Formula, Symmetry, Case, Theory, Result
monoclinic CrSb₂, C2/c, -, DFT (r2SCAN), modulus of rigidity (G) 26 GPa; Young's modulus 65 GPa
tetragonal Ti₃N₅, P4/mmm, -, DFT (PBEsol), V/N 10 Å3/atom
tetragonal La₂Cu₃Al₅, P4mm, -, "phonons alone in r2SCAN, at 300 K", electron MFP at 300 K from r²SCAN 8.6 nm
rhombohedral TlSbTe₂(21-34) slab, R-3m, -, r2SCAN+rVV10, surface formation energy 0.4 J/m2
tetragonal BaNi₂P₂, I4/mmm, -, DFT (r2SCAN), E_f -0.9 eV per atom
triclinic TiTaV₂O₅N, P1, -, r2SCAN+U, site magnetic moment (max.) 2.07 μ_B; μ_0M 0.00 T; magnetic energy difference ΔE = E_other − E_FM (lowest-energy other order) -201 meV per magnetic atom
ZnSi2PN5, P21, (001) surface, DFT (r2SCAN), surface formation energy 1.5 J/m2
rhombohedral ZnSc₈Ti₉N₁₈, R-3m, -, DFT (r2SCAN), density 4.88 g/cc; decomposition energy ΔE_d (compound minus competing phases) 30 meV/atom; cohesive energy per atom 6.43 eV per atom; density of states at the Fermi energy 0.32 per eV per atom
rhombohedral MgGa₂SnO₆, R3, -, "MPB, on r2SCAN with the gap of HSE06", min. wavelength for anomalous dispersion (negative β_2) in a waveguide 599 nm
TiNi4H, Cmmm, -, DFT (r2SCAN), calculated band-gap energy 0.0 eV
monoclinic Cu₂HgSiTe₃Se, Cm, -, r2SCAN+rVV10, density 6.49 g/cc; decomposition energy ΔE_d (compound minus competing phases) 23 meV/atom; cohesive energy per atom 3.18 eV per atom
hexagonal antiperovskite Ba₃SbN, -, temperature: 300, r2SCAN+rVV10, phonon thermal conductivity along the c axis at 300 K from r2SCAN Boltzmann transport calculations 2.63 W/m-K
monoclinic As₂TeSe₂, C2/m, -, "HSE06, with r2SCAN's spin-orbit correction", calculated photodiode E_g 0.93 eV
tetragonal Ag₂CdSiTe₄, I-42m, "temperature: 600, bands: hse06, carriers: electrons, doping: 19", "AMSET without the carriers' screening of phonons (r2SCAN's bands fitted to HSE06's, with spin-orbit coupling)", "inverse electron lifetime due to polar phonons in the impurity-free crystal at 600 K 38.3 per ps; n-type Seebeck coefficient S (10¹⁹ cm⁻³, 600 K, AMSET) -163 μV/K"
orthorhombic KSc(CN₂)₂, Pbcn, -, hybrid DFT (HSE06), calculated band-gap energy 4.6 eV
trigonal Nb₈MoC₉, P-31m, -, DFT (r2SCAN), net magnetization 0.0 Bohr magnetons per atom